{"compound": "CdGeO2", "space_group": "P4mm", "method": "rev-vdW-DF2", "remark": "without LO-TO splitting", "highest zone-center phonon [cm⁻¹]": 454}